Simulation summary

clean alpha-Al2O3 (1-102), ordered monolayer of the phosphonic acid C18H39O3P (R-PO(OH)2 → RPO3H* + H*, R = octadecyl, H* on a surface anion), packing density 2.74 molecules/nm², 2 per supercell by rev-vdW-DF2 (remark: not checked against measurements; protons moved, so the layer isn't quite the equation's product) → reaction energy per molecule relative to the uncoated surface and gas-phase molecules (negative = favorable) -5.33 eV, ΔE_rxn per unit area (vs uncoated surface + gas, negative if exothermic) -14.6 eV/nm²
bare CoSi2(111), ending in a Si-Co-Si trilayer, ordered monolayer of the amine C10H6F17N (R-NH2 → RNH2*, R = 1H,1H,2H,2H-perfluorodecyl), packing density 2.34 molecules/nm², 2 per supercell by r2SCAN+rVV10 on rev-vdW-DF2 geometries (remark: not checked against measurements) → reaction energy per molecule relative to the uncoated surface and gas-phase molecules (negative = favorable) -1.99 eV, bare-surface work function Φ0 5.34 eV
hydroxylated wurtzite ZnO(0001), with 5.6 bridging OH per nm², ordered monolayer of the silanetriol C6H8O3Si (O-H* + R-Si(OH)3 → O-Si(OH)2R* + H2O, R = phenyl), 3.7 molecules per nm², 2 per cell by rev-vdW-DF2 (remark: not checked against measurements; the polar slab has an unscreened field; the silanes aren't cross-linked; protons moved, so the layer isn't quite the equation's product; includes a rearrangement of the surface) → reaction energy per molecule relative to the uncoated surface and gas-phase molecules (negative = favorable) -1.84 eV, ΔE_rxn per unit area (vs uncoated surface + gas, negative if exothermic) -6.8 eV/nm²
bare (110)-oriented tantalum surface, ordered monolayer of the alcohol C12H26O (R-OH → RO* + ½ H2, R = dodecyl), packing density 5.21 molecules/nm², 2 per supercell by BEEF-vdW on rev-vdW-DF2 geometries (remark: not checked against measurements) → reaction energy per molecule relative to the uncoated surface and gas-phase molecules (negative = favorable) -2.54 eV, bare-surface work function Φ0 5.01 eV
bare Pt(111), ordered monolayer of the phosphonic acid C10H6F17O3P (R-PO(OH)2 → RPO3* + H2, R = 1H,1H,2H,2H-perfluorodecyl), 3.75 molecules per nm², 1 per cell by rev-vdW-DF2 (remark: not checked against measurements) → reaction energy per molecule relative to the uncoated surface and gas-phase molecules (negative = favorable) -0.44 eV, ΔE_rxn per unit area (vs uncoated surface + gas, negative if exothermic) -1.6 eV/nm², bare-surface work function Φ0 5.99 eV
bare (111)-oriented iridium surface, ordered monolayer of the carboxylic acid C7H5F9O2 (R-COOH → RCOO* + ½ H2, R = 1H,1H,2H,2H-perfluorohexyl), packing density 2.24 molecules/nm², 1 per supercell by BEEF-vdW on rev-vdW-DF2 geometries (remark: not checked against measurements; a thicker slab probably binds a little more strongly) → reaction energy per molecule relative to the uncoated surface and gas-phase molecules (negative = favorable) -0.86 eV
rutile SnO2, clean (110) surface, ordered monolayer of the sulfonic acid C18H38O3S (R-SO3H → RSO3* + H*, R = octadecyl, H* on a surface anion), packing density 4.66 molecules/nm², 2 per supercell by BEEF-vdW on rev-vdW-DF2 geometries (remark: not checked against measurements; sensitive to the slab's thickness; not every molecule is bonded to the surface) → reaction energy per molecule relative to the uncoated surface and gas-phase molecules (negative = favorable) -2.78 eV
bare (111)-oriented rhodium surface, ordered monolayer of the carboxylic acid C5H10O2 (R-COOH → RCOO* + ½ H2, R = butyl), packing density 5.36 molecules/nm², 1 per supercell by BEEF-vdW on rev-vdW-DF2 geometries (remark: not checked against measurements) → reaction energy per molecule relative to the uncoated surface and gas-phase molecules (negative = favorable) -0.71 eV, bare-surface work function Φ0 5.36 eV